Calculated properties

1. Fe-Co compound Fe3Co (R-3m, #166): r2SCAN magnetic polarization J 2.49 T, P(EF) -20 % [observed: Fe3Co (phase not stated): saturation magnetisation 2.504 T (298 K)]
2. Hf-Ta-Mn compound HfTaMn (Imma, #74): r2SCAN (remark: metallic, and in good metals electrons carry most of the heat) Pugh's ratio B/G 2.04, longitudinal wave speed cL 4.02 km/s, transverse sound velocity 2.19 km/s, vm 2.44 km/s, Debye temp. 281 K, κ_min 0.70 W/mK